DFT results

Compound & Case & Method & Pd–N(amine) bond length [Å] \\
\hline
aqueous [Pd(C$_{2}$H$_{8}$N$_{2}$)$_{2}$]²⁺ ion & square planar, singlet, ligand bound by 4 amine N; ligand, in any protonation state: ethylenediamine & B3LYP-D4/C-PCM with no outer waters & 2.067 \\